{"formula": "YAuSi", "sg": "Immm", "xc": "HSE06", "computed Eg [eV]": 0.00}
{"formula": "Ba3Ge2B6O16", "sg": "P-1", "xc": "GW (G0W0@r²SCAN)", "computed Eg [eV]": 7.63}
{"formula": "CsNaMgTe2", "sg": "C2/m", "xc": "HSE06", "computed Eg [eV]": 2.85}
{"formula": "CeCr4Am3O12", "sg": "Pm", "xc": "r²SCAN+U", "computed Eg [eV]": 0.00}